Calculated properties

MgCoSb (#216) | r2SCAN | heat of formation -0.1 eV per atom
HgPd₂Pt₂S₅ (#15) | r2SCAN+rVV10 | heat of formation -0.4 eV per atom
AcNiGe2Si (I4mm) | r2SCAN | heat of formation -0.6 eV per atom
lithium hexafluorotantalate (#148) | r2SCAN | heat of formation -3.5 eV per atom